Simulation summary

[r2SCAN] monoclinic ZrTi3B2 in Cm, monoclinic: avg. distance from Zr to its 3 NNs = 2.508 Å, avg. distance from Ti to its 3 NNs = 2.369 Å